Calculated properties

- Tl$_9$LaTe$_6$ (space group I4/m, no. 87): r2SCAN+rVV10 formation energy -0.60 eV/atom
- Ca$_4$ZnO$_5$ (space group P3m1, no. 156): HSE06 hybrid DFT formation energy -2.64 eV/atom